crystal & space group & system & theory & result \\
\hline
Sc2SbS & No. 166 & - & LDA & density of states within about 0.2 eV of the Fermi energy 0.495 states/eV per atom; average v_F 4.517 10⁵ m/s \\
CuAsSe & Pnma & (100) surface, 17.4 Å film & vdW-DF2 & density of states within about 0.2 eV of the Fermi energy 0.096 states/eV per atom \\